Calculated properties

- Ca2PtAuP2 (P-6m2), (001)-plane biaxial strain: +1.5%: hybrid DFT (HSE06) theoretical bandgap 0.00 eV
- CrGe (P213), ε_biax = +1.5% in the (001) plane, all other strains zero: rev-vdW-DF2 electronic DOS in a window of about ±0.2 eV centered on the Fermi energy 1.022 states/eV per atom, spin polarisation near the Fermi level 39.89 %, maximum site-projected spin moment 1.087 Bohr magnetons
- L10 AuCu: EAM (force field) (remark: without LO-TO splitting) top zone-centre optical mode 196 cm⁻¹
- Y2HfN3 (P-3m1): AM05 electronic DOS in a window of about ±0.2 eV centered on the Fermi energy 0.183 states/eV per atom
- PbSi2Ge3 (Imm2), in the unit cell of SnSi2Ge3: DFT (r2SCAN) avg. NN distance r_NN 2.422 Å, mean bond length between the Pb site and its 4 nearest neighbours 2.669 Å
- Ba2Er2O5 (C2/m): MVS maximum site-projected spin moment 3.657 Bohr magnetons
- W8Al3C (P422): DFT (r2SCAN) electronic DOS in a window of about ±0.4 eV centered on the Fermi energy 0.566 states/eV per atom, maximum zone-centre phonon frequency ω_max of the modelled cell 582.6 cm⁻¹
- Nb2ZnGa5 (Cmmm): DFT (LDA) electronic DOS in a window of about ±0.2 eV centered on the Fermi energy 0.257 states/eV per atom
- Ga2Te5 (I4/m), (001)-plane biaxial strain: +1.2%: DFT (r2SCAN) unit-cell edge length a 8.240 Å, lattice parameter c 6.896 Å, density 5.514 g/cc, avg. NN distance r_NN 2.709 Å, shortest Ga–neighbor distance in the first coordination shell 2.653 Å, longest Ga–X distance (X = first-shell neighbor) 2.653 Å [experiment: unstrained Ga2Te5 (tetragonal, I4/m): a = 7.913, c = 6.848 Å, density 5.85 g/cm³ (single crystal, directly measured density)]
- Ga2AlBP4 (P3m1), (10-10)-plane biaxial strain: +1.5%: DSH theoretical bandgap 1.39 eV
- ordered Ti0.2Zr0.8 (I4/m): DFT (PBEsol) electronic DOS in a window of about ±0.2 eV centered on the Fermi energy 1.461 states/eV per atom, Hill shear modulus 32.01 GPa, aggregate Young's modulus Y (VRH) 86.64 GPa, second-order elastic constant C11 133.7 GPa, second-order elastic constant C12 72.29 GPa, second-order elastic constant C13 89.07 GPa
- NaTlTeSe4 (Cm): DFT (r2SCAN) (remark: doubtful) average electronic part of the relative permittivity 10.76, direction-averaged n(0) 3.280